DFT results

With r²SCAN+rVV10, we obtain for fluorine-doped 2H-MoTe₂ (P63/mmc) at a doping level of 2.6×10²⁰ atoms/cm³ (1% Te-site substitution) (bulk layered crystal, periodic array of neutral dopants, at the undoped r2SCAN+rVV10 lattice, site symmetry m) (remark: not checked against measurements; another form is close in energy, and other methods may prefer it) a ⟨dNN⟩ around F of 2.388 Å, a minimum nearest-neighbor bond length d_min of F of 2.176 Å, a maximum nearest-neighbour distance of F of 2.812 Å, a F displacement from the substitutional site of 0.69 Å, a total spin moment per impurity of 1 μ_B and an average nearest-neighbor distance of the replaced atom in the undoped crystal of 2.722 Å.